First-principles data

- orthorhombic silver(III) oxide in Fdd2, orthorhombic, under biaxial strain of +2% in the (100) plane: evGW@r2SCAN calculated electronic band gap 1.5 eV
- rock-salt gallium telluride, at p = 4 GPa: optB88-vdW electronic density of states near the Fermi level (within about 0.2 eV) 0.393 states/eV per atom, Fermi-surface average of vF 11.51 10⁵ m/s
- trigonal SnGa2Rh2 in P-3m1, trigonal: HISS (remark: without LO-TO splitting) maximum zone-center phonon frequency (no LO-TO splitting) 235 cm-1
- tetragonal In6Co in P4/mmm, tetragonal, -1% [100] uniaxial strain: DFT (PBEsol) electronic density of states near the Fermi level (within about 0.2 eV) 0.635 states/eV per atom, strain-induced change in total energy 0.650 meV per atom, σ (uniaxial, tension positive) -0.813 GPa